Calculated properties

bare Ir(111), surface Ir atom (bonded to H and 9 Ir; level with the adsorbate-free surface's top heavy atom; one of 4 alike) beside reacted H2S (split into S (on Ir) and 2 × H (on Ir)), coverage 0.98 per nm²
functional: RPBE ΔSCF on r²SCAN+rVV10 geometries
remark: other products may be lower
Ir 4f7/2 core-level binding energy (CLBE, Fermi-level reference, aligned to one measured peak): 60.36 eV
Ir 4f7/2 BE shift from the substrate signal: -0.45 eV